DFT (r2SCAN) gives a Zn atom (neighbours O at 1.96, 2.02, 2.02 and 2.20 Å; nearest metal Zn at 2.81 Å; 2.32 Å from the defect) at an O vacancy (charge +1; the missing O was bonded to 2 In and 2 Zn; nearest metals In at 1.8 Å, Zn at 2.3 Å, Zn at 2.6 Å, In at 2.6 Å and Zn at 3.3 Å) in amorphous In-Zn-O with In:Zn = 2:1 (remark: a learned potential made the glass; it may ionize in a larger cell; this form is never the stable one in HSE06) a N$_s$↑ − N$_s$↓ in the atom's PAW sphere of 0.001 electrons, a p-orbital spin population in the atom's PAW sphere of 0.015 electrons and a d contribution to the atomic spin moment inside the PAW sphere of 0.027 electrons.
transition-state theory on optB88-vdW//r2SCAN+rVV10 predicts that the reaction C4H10O3P* + H* → C4H10 + HO3P* at a full inhibitor layer of butylphosphonic acid (bound by BuPO3H2 + OH* → PC4H10O3* + H2O; 5.4 per nm²) on a-Al$_2$O$_3$ with an OH site density of 7.2 sites/nm² (supercell area of 1.11 nm²) (remark: r2SCAN+rVV10 missed its lab check on layers' densities and losses; a higher saddle may lie on the way; one patch of a glass that a learned potential made; other bonds change too; the slab has a lower form; with estimated vibrations) has a log10 k$_{fwd}$ (k$_{fwd}$ in s⁻¹) at 250 °C of -18.8.